Simulation summary

formula, symmetry, method, lattice constant a [Å], unit-cell parameter c [Å], volumetric mass density [g/cm^3], mean nearest-neighbour (NN) spacing [Å], smallest interatomic separation [Å]
tetragonal Mg3Zn2Sn, P4/mmm, r2SCAN, 3.282, 10.85, 4.579, 2.882, 2.798